{"formula": "NaLi2Sb", "sg": "Fm-3m", "case": "(110) surface, 21.5 Å film", "xc": "r2SCAN", "ionization energy [eV]": 3.9}
{"formula": "TlHBr2", "case": "(100) thin film, about 7 Å thick, orientation given in the ordered crystal's axes, with chlorine in place of the outermost bromine", "xc": "HSE06", "ionization energy [eV]": 6.6}